Simulation summary

Formula & Symmetry & Functional & Result \\
\hline
monoclinic GaI6Pa & C2/m & r2SCAN+rVV10 & Bader partial charge averaged over Ga sites 0.60 e; Bader partial charge averaged over Pa sites 2.12 e; Bader partial charge averaged over I sites -0.45 e \\
orthorhombic B4MnW3 & Pmm2 & r2SCAN meta-GGA & shear modulus μ 208 GPa; Young modulus 512 GPa; Poisson's coefficient ν 0.23; crystallographic density D_x 13.6 g/cm3; hydrostatic bulk modulus 317 GPa; universal anisotropy index A^U 0.11 \\
IrPd2Zn5 & I4/mmm & r2SCAN meta-GGA & shear modulus μ 59.8 GPa; Young modulus 160 GPa; Poisson's coefficient ν 0.34; crystallographic density D_x 11 g/cm3; hydrostatic bulk modulus 163 GPa; universal anisotropy index A^U 0.90 \\
hexagonal BEuPt4 & P6/mmm & r2SCAN meta-GGA & electronic density of states N(E_F) with SO coupling 0.98 per eV per atom \\
monoclinic Na4O6SbSc & C2 & r2SCAN meta-GGA & theoretical smallest same-k valence-to-conduction gap with SOC 3.91 eV \\
Rb2LiLuBr6 & Fm-3m & r2SCAN+rVV10 & shear modulus μ 13.0 GPa; Young modulus 32.9 GPa; Poisson's coefficient ν 0.26; crystallographic density D_x 4.43 g/cm3; hydrostatic bulk modulus 23.2 GPa; universal anisotropy index A^U 0.00 \\
cubic Ca3NiSr & Pm-3m & r2SCAN meta-GGA & volume magnetization μ_0M 0.022 T; spin polarisation P(E_F) -46 % \\
Ca4Ag3Al & Pmm2 & r2SCAN meta-GGA & single-crystal elastic constant C11 38.7 GPa; single-crystal elastic constant C12 34.4 GPa; single-crystal elastic constant C13 26.5 GPa; single-crystal elastic constant C22 56.1 GPa; single-crystal elastic constant C23 33.8 GPa; single-crystal elastic constant C33 56.9 GPa \\